First-principles data

The (10-11) surface of SrBi2O6 (P-31m) was studied in r²SCAN+rVV10, where its E<sub>surf</sub> equals 0.9 J/m^2.
NaCaTi3NbV2Co6Sb8 (Pm) was studied in HSE06, where its computed band gap equals 0.2 eV.